Computed values

formula & system & theory & remark & momentum-transfer cross section at 100 eV [Å²] & momentum-transfer cross section at 300 eV [Å²] & momentum-transfer cross section at 1000 eV [Å²] & momentum-transfer cross section at 3000 eV [Å²] \\
\hline
Ne + W system (two neutral atoms in free space) & energies in the center-of-mass system, classical scattering by the repulsive branch of the lowest state identified & scalar-relativistic CCSD(T) & not checked against measurements & 3.29 & 1.95 & 1.03 & 0.513 \\